We ran HSE06 on a sheet of VZrSe4 and found that its net magnetic moment μ is 0.21 μB/atom.
When alpha-FeF3 (+3% isotropic strain within the (0001) plane) is calculated with r²SCAN, the net magnetic moment μ is 0.00 μB/atom.
As measured, unstrained CrTe (P63/mmc) has a saturation moment per atom of 1.2 μB (extrapolated to 0 K). We ran WC on NiAs-type CrTe (P63/mmc) (+2% uniaxial strain along [11-20]) and found that its net magnetic moment μ is 1.97 μB/atom.
We ran PBEsol on VTa2NbO8 (Cmmm) (-1% biaxial strain in the (010) plane) and found that its net magnetic moment μ is 0.25 μB/atom.